Computed values

adsorbed Ru(C2H5)Cl3 on Ru(0001) was studied in rev-vdW-DF2, where its shortest bond between an Ru atom of the adsorbate and an Ru atom of the surface equals 2.53 Å, its shortest Cl–Ru bond length between adsorbate and surface equals 2.42 Å, its maximum Ru-C bond length within the adsorbate equals 2.43 Å, its C–C bond length in the adsorbate equals 1.51 Å, its internal Ru-H bond length of the adsorbate equals 2.00 Å and its internal C-H bond length of the adsorbate equals 1.15 Å.